Computed values

cubic AlN [F-43m], (110) surface, 10.8 Å thin film; revPBE (remark: doubtful: it includes the strain energy of another functional's geometry); surface energy γ 2.15 J/m^2
wurtzite GaAs [P63mc], (10-10) surface, 10.5 Å film; SevenNet-0 (machine-learned potential); surface energy γ 0.49 J/m^2 [lab value: GaAs (F-43m): surface energy 0.87 J/m² ((110) face, fracture energy, fracture experiments)]
Cu2 Pt1 [P-3m1], (11-20) surface, 4.0 Å thin film; EAM (force field); surface energy γ 2.38 J/m^2
Ruddlesden–Popper LiLaTiO4, (100) surface, 7.5 Å thin film; PBE; surface energy γ 0.76 J/m^2
Ca1 Li1 N1 [Pnma], (010) surface, 5.4 Å thin film; MACE-MPA-0 (machine-learned potential); surface energy γ 1.06 J/m^2
Ru2 Si1 Zn1 [P4/mmm], (110) surface, 6.2 Å thin film; PBE (remark: doubtful: it includes the strain energy of another functional's geometry); surface energy γ 1.81 J/m^2
Mo3 Rb1 Te3 [P6_3/m], (0001) surface, 11.4 Å thin film; PBEsol; surface energy γ 0.80 J/m^2
CaF2-type PtGa2, (110) surface, 4.2 Å thin film; PET-MAD-S 1.6 (machine-learned potential); surface energy γ 1.12 J/m^2
C2 Ta1 Ti1 [P4/mmm], (110) surface, 4.4 Å thin film; PBEsol; surface energy γ 2.04 J/m^2
Si2 Ti1 Zr1 [Pmn2_1], (100) surface, 3.7 Å thin film; PBE (remark: doubtful: it includes the strain energy of another functional's geometry); surface energy γ 1.96 J/m^2
Al4 Cu1 Pt1 [R-3m], (11-20) surface, 6.2 Å thin film; PET-OMAD-S (machine-learned potential); surface energy γ 1.43 J/m^2
Al1 Ga1 Sb2 [R3m], (11-20) surface, 6.5 Å thin film; PET-OMAD-S+D3(BJ) (machine-learned potential); surface energy γ 0.82 J/m^2